Calculations on polar orthorhombic (Pca21) ZrO2 with Ce on 6.25% of the cation sites ((001)-oriented film at +1% epitaxial strain, biaxial, one Zr30Ce2O64 special quasirandom structure, uniform switching through the Pbcm phase, oxygen ions passing through the cation planes) with LDA (remark: not checked against measurements) yield a polarization reversal barrier of 131.1 meV per formula unit, an energy of the switched state referenced to the as-built state, dopants staying on the same sites of -0.1 meV per formula unit and a P_s = ΔP/2 along the c axis of 68.7 μC/cm².
With r2SCAN, we obtain for polar orthorhombic (Pca21) HfO2 with Ca on 3.12% of the cation sites and compensating vacancies on 1.56% of the O sites ((111) film, -1% biaxial strain, Hf31CaO63 SQS cell, homogeneous polarization switching via the tetragonal phase) (remark: not checked against measurements) a polarization reversal barrier of 68.5 meV per formula unit, an energy of the switched state referenced to the as-built state, dopants staying on the same sites of 19.7 meV per formula unit and a P_s = ΔP/2 along the c axis of 49.7 μC/cm².
With r2SCAN, we obtain for cation–anion codoped Pca2₁ HfO2 (Y on 3.12% of cation sites, F on 1.56% of anion sites) (stress-free cell, one SQS of composition Hf31YO63F, uniform +P to -P reversal, polar ↔ spacer layers) (remark: not checked against measurements; another path to the same state is lower) a polarization reversal barrier of 69.9 meV per formula unit.
Calculations on polar orthorhombic (Pca21) Hf0.5Zr0.5O2 with La on 12.5% of the cation sites, Ti on 6.25% of the cation sites and compensating vacancies on 3.12% of the O sites (stress-free, one quasi-random Hf13Zr13La4Ti2O62 cell, uniform polarization reversal with the polar and spacer layers swapping roles) with PBEsol (remark: not checked against measurements) yield a polarization reversal barrier of 38.9 meV per formula unit, an energy of the switched state referenced to the as-built state, dopants staying on the same sites of 35.8 meV per formula unit and a P_s = ΔP/2 along the c axis of 40.0 μC/cm².
With LDA, we obtain for wurtzite AlN alloyed with In at 8.33% of the cation sites (stress-free, single Al44In4N48 special quasirandom structure, lowest-barrier path found without constraints for polarization reversal in 48 formula units) (remark: not checked against measurements) a polarization reversal barrier of 94.7 meV per formula unit.
Calculations on polar orthorhombic (Pca21) Hf0.5Zr0.5O2 with Sc on 6.25% of the cation sites and compensating vacancies on 1.56% of the O sites ((001)-oriented film at 0% epitaxial strain, biaxial, one Hf15Zr15Sc2O63 special quasirandom structure, uniform switching through the Pbcm phase, oxygen ions passing through the cation planes) with r2SCAN (remark: not checked against measurements) yield a polarization reversal barrier of 162.4 meV per formula unit, an energy of the switched state referenced to the as-built state, dopants staying on the same sites of 2.5 meV per formula unit and a P_s = ΔP/2 along the c axis of 67.9 μC/cm².
With r2SCAN, we obtain for polar orthorhombic (Pca21) Hf0.5Zr0.5O2 with Ge on 6.25% of the cation sites ((001) film, in-plane biaxial strain 0%, a single quasi-random Hf15Zr15Ge2O64 configuration, best (lowest) unconstrained path found for reversing P in 32 f.u.) (remark: not checked against measurements) a polarization reversal barrier of 17.8 meV per formula unit.
Calculations on wurtzite GaN alloyed with Lu at 16.7% of the cation sites ((0001) film, in-plane biaxial strain -3%, a single quasi-random Ga40Lu8N48 configuration, best (lowest) unconstrained path found for reversing P in 48 f.u.) with LDA (remark: not checked against measurements) yield a polarization reversal barrier of 112.9 meV per formula unit.
With PBEsol, we obtain for polar o-Hf0.5Zr0.5O2 co-doped on the cation sublattice with Y (12.5%) and Nb (12.5%) (stress-free cell, one SQS of composition Hf12Zr12Y4Nb4O64, uniform +P to -P reversal, polar ↔ spacer layers) (remark: not checked against measurements; another path to the same state is lower) a polarization reversal barrier of 73.8 meV per formula unit.
With r2SCAN+rVV10, we obtain for polar orthorhombic HfO2 doped with 6.25% Si (cation-site basis), dopant-ordered by filling adjacent cation planes perpendicular to the Pca2_1 c axis in turn (tetragonal-phase-mediated homogeneous ferroelectric switching, Hf30Si2O64 supercell, zero external stress) (remark: not checked against measurements; the tetragonal structure is distorted) a polarization reversal barrier of 21.5 meV per formula unit, an energy of the switched state referenced to the as-built state, dopants staying on the same sites of 0.0 meV per formula unit and a P_s = ΔP/2 along the c axis of 45.5 μC/cm².
Calculations on Mg and Hf co-doped wurtzite Al0.67Sc0.33N (8.33% and 8.33% of cation sites, respectively) (zero stress, one Al24Sc16Hf4Mg4N48 SQS supercell, coherent switching path through the planar layered-hexagonal structure) with r2SCAN+rVV10 (remark: not checked against measurements) yield a polarization reversal barrier of 25.9 meV per formula unit, an energy of the switched state referenced to the as-built state, dopants staying on the same sites of 3.5 meV per formula unit and a P_s = ΔP/2 along the c axis of 86.9 μC/cm².
With LDA, we obtain for wurtzite GaN with Zn on 4.17% of the cation sites and O on 4.17% of the anion sites (stress-free, one quasi-random Ga46Zn2N46O2 cell, lowest unconstrained path found for polarization reversal in 48 formula units) (remark: not checked against measurements) a polarization reversal barrier of 118.1 meV per formula unit.
With PBEsol, we obtain for polar orthorhombic (Pca21) HfO2 with Mg on 3.12% of the cation sites and compensating vacancies on 1.56% of the O sites ((111) film, in-plane biaxial strain +1%, a single quasi-random Hf31MgO63 configuration, best (lowest) unconstrained path found for reversing P in 32 f.u.) (remark: not checked against measurements) a polarization reversal barrier of 54.5 meV per formula unit.
Calculations on wurtzite GaN alloyed with Gd at 8.33% of the cation sites ((0001) film, -2% biaxial strain, Ga44Gd4N48 SQS cell, homogeneous polarization switching via the h-BN-like structure) with HSE06 on r2SCAN+rVV10 geometries (remark: not checked against measurements) yield a polarization reversal barrier of 576.9 meV per formula unit.
With LDA, we obtain for polar orthorhombic (Pca21) ZrO2 with In on 12.5% of the cation sites and Ta on 12.5% of the cation sites (stress-free, one quasi-random Zr24In4Ta4O64 cell, uniform polarization reversal with oxygen crossing the cation planes, through Pbcm) (remark: not checked against measurements) a polarization reversal barrier of 125.9 meV per formula unit, an energy of the switched state referenced to the as-built state, dopants staying on the same sites of 1.3 meV per formula unit and a P_s = ΔP/2 along the c axis of 67.0 μC/cm².
Calculations on polar orthorhombic (Pca21) Hf0.5Zr0.5O2 with Cd on 9.38% of the cation sites and compensating vacancies on 4.69% of the O sites (σ = 0, Zr15Hf14Cd3O61 SQS (one configuration), homogeneous P reversal through Pbcm, O anions traversing the metal planes) with PBEsol (remark: not checked against measurements; the polar phase is strongly distorted; a more distorted form of the stress-free polar phase is lower) yield a polarization reversal barrier of 178.9 meV per formula unit, an energy of the switched state referenced to the as-built state, dopants staying on the same sites of 47.8 meV per formula unit and a P_s = ΔP/2 along the c axis of 71.7 μC/cm².